compound; space group; method; result
USeBr; P-1; r2SCAN+rVV10; "electron effective mass mn* (density of states) 2.1 mₑ; effective density of states at the conduction band edge at 300 K 7.5e+19 per cm³; separation between the lowest conduction band and the next one of the same spin 0.00 eV; energy of the opposite-spin conduction band minimum above the CBM 0.50 eV; hole effective mass mp* 7.8 mₑ; hole density-of-states effective mass 5.5 mₑ"
Bi17W3O33; P1; r2SCAN+U; "electron effective mass at 22° from [1−10] 1.3 mₑ; electron effective mass at 24° from [111] 2.3 mₑ; electron effective mass at 12° from [11−1] 4.5 mₑ"
Hg3ZnCl8; R-3m; r2SCAN+rVV10 shifted to the HSE06 gap; "direct absorption onset at α = 1 μm⁻¹ 4.01 eV; computed offset of the absorption onset above the band gap 0.61 eV; direct absorption onset at α = 10 μm⁻¹ 4.56 eV; direct absorption coefficient at 589 nm 0.00 per μm; ideal PCE at 0.5 μm absorber thickness (direct transitions only) 0.2 %"
Mg3TiPd12; P4/mmm; r2SCAN meta-GGA; "electron occupation of the 3d subshell per titanium atom 2.6; occupied Ti 3d band center relative to the Fermi level -2.53 eV; electron occupation of the 4d subshell per palladium atom 9.4; occupied Pd 4d band center relative to the Fermi level -2.69 eV"
LaRhPt; Imma; r2SCAN meta-GGA; atomic volume 19 Å^3/atom
Sr3Ag4Si4; Immm; r2SCAN meta-GGA; "colour parameter L* 70; color coordinate a* 1; b* coordinate in CIELAB colour space 5; chroma (C*ab) 5"
C12H13Cl3N4O; P-1; r2SCAN+rVV10; "Bader partial charge averaged over C sites 0.31 e; Bader partial charge averaged over H sites 0.08 e; Bader partial charge averaged over O sites -1.20 e; Bader partial charge averaged over N sites -0.73 e; Bader partial charge averaged over Cl sites -0.19 e"
Sc4SbTe3; Cmmm; r2SCAN+rVV10; "electric field gradient Vzz at Sb 0.47 ×10²¹ V/m²; quadrupole asymmetry parameter for antimony 0.12; magnitude of the Sb quadrupole coupling constant 6.23 MHz; highest zero-field quadrupole resonance frequency of the Sb nuclei 1.86 MHz"
Nb4O5; P42/nmc; r2SCAN meta-GGA; "shear modulus of elasticity 127 GPa; Young's modulus 325 GPa; Poisson's ratio (μ) 0.28; crystallographic density Dx 7.02 g cm⁻³; hydrostatic bulk modulus 247 GPa; A^U 0.03"
RbLaTe4; P4/nbm; r2SCAN+rVV10; computed direct band gap with SOC 1.30 eV
Mg3Rh2Cu; P4/mmm; r2SCAN meta-GGA; bulk modulus 107 GPa
NaPuO2(CO3); P63/mmc; r2SCAN meta-GGA; ab-plane hole mass 26 mₑ
ScHfCu10; Pmmm; r2SCAN meta-GGA; electronic DOS at the Fermi energy 0.66 per eV per atom
CaNiP2O7; P-1; r2SCAN+U; separation of the two highest valence bands in the VBM spin channel 0.02 eV
SrLa2AlN; P4/mmm; r2SCAN+rVV10; "unscreened free-carrier plasma energy ħω_p 2.10 eV; lowest plasmon energy 10.91 eV; opaque-surface solar absorptance α_sol 52 %; fraction of daylight transmitted by a 10-nm-thick film 32 %; hyperbolic bandwidth 0.00 eV; interband ε2 averaged over 800–2500 nm 18"
RbK2Al3F12; R-3m; r2SCAN meta-GGA; "electron effective mass mn* (density of states) 0.57 mₑ; effective density of states at the conduction band edge at 300 K 1.1e+19 per cm³; energy separation between the two lowest conduction bands 2.54 eV; hole effective mass mp* 12 mₑ; hole density-of-states effective mass 19 mₑ; VB effective density of states at 300 K 2.1e+21 per cm³"
LiTlCuF6; P-31c; r2SCAN meta-GGA; conduction-band effective mass 8.30 mₑ
LaPdGaGe2; I-4m2; r2SCAN meta-GGA; "electron occupation of the 5d subshell per lanthanum atom 2.1; occupied La 5d band center relative to the Fermi level -2.94 eV; electron occupation of the 4f subshell per lanthanum atom 0.2; occupied La 4f band center relative to the Fermi level -1.85 eV; electron occupation of the 4d subshell per palladium atom 9.3; occupied Pd 4d band center relative to the Fermi level -3.67 eV"
K2Th2S5; Cmce; r2SCAN+rVV10; occupied S 3p band centre relative to the VBM -1.83 eV
BaAg2GeAs; I4mm; r2SCAN meta-GGA; "R(450 nm) 41 %; R(550 nm) 40 %; R(633 nm) 40 %; R(650 nm) 40 %"
Nb12Al3Sb; Pmmm; r2SCAN meta-GGA; "R(450 nm) 55 %; R(550 nm) 58 %; R(633 nm) 59 %; R(650 nm) 58 %"
K2BaSn2S4; C2/m; r2SCAN+rVV10; "electron effective mass along b 0.19 mₑ; electron mass 4° off the ab-plane normal 0.59 mₑ; electron effective mass in a direction tilted 4 degrees from the a axis 2.6 mₑ"
Sr3Ga3Al; C2/m; r2SCAN meta-GGA; "400–700 nm absorption cross section per volume of a sphere in water in the small-particle limit 17 μm²/μm³; 700–1350 nm absorption cross section per volume of a sphere in water in the small-particle limit 6.0 μm²/μm³"
Ca2LaTaN4; Pmn21; r2SCAN shifted to the HSE06 gap; "static refractive index n(0) 2.31; clamped-ion dielectric permittivity ε(∞) 5.32; refractive index at 589 nm 2.42; optical birefringence (λ → ∞) 0.050; refractive-index anisotropy at 589 nm 0.070; Abbe number 16"